Computed values

4H-carborundum, interstitial Co (Co_i) diffusion, q=0, unpaired electrons: 1 | CCSD(T) embedded in RPA+ (remark: this method missed its lab check) | ΔEm for migration in the (0 0 1) plane 2.19 eV
monoclinic Gd5Ir2(100) surface (C2/c), Gd-terminated, with Ir beneath | DFT (r2SCAN) | mean of the two principal surface stresses (tension positive) 0.9 N/m
rhombohedral AgIrF6(10-14) surface (R-3), F-terminated, with F beneath, from the bulk band edges | DFT (r2SCAN) | conduction band minimum below the vacuum level 7.17 eV
orthorhombic CaCuO2 (Cmmm), neutral Ca-site vacancy, Ca-rich | DFT (r2SCAN) (remark: Another defect let the crystal relax to a form that is 9 meV per atom lower, so the crystal is unstable at 0 K, and these numbers are for the undistorted form) | energy of formation with atoms fixed at their unrelaxed positions 7.82 eV | ΔM_tot 0.0 μB